Simulation summary

crystal	system	method	remark	mean absolute ⁷¹Ga quadrupolar coupling constant C_Q over all sites [MHz]	average magnitude of C_Q(⁷¹Ga) for the 31 Ga atoms bonded to 4 O [MHz]	average magnitude of C_Q(⁷¹Ga) for the 14 Ga atoms bonded to 5 O [MHz]	average magnitude of C_Q(⁷¹Ga) for the 3 Ga atoms bonded to 6 O [MHz]
amorphous In-Ga-O with In:Ga = 1:2	48 Ga atoms, pristine structure from quench run 7	HSE06 on r2SCAN geometries	such values missed their lab check; a learned potential made the glass	17.5	18.0	17.0	15.6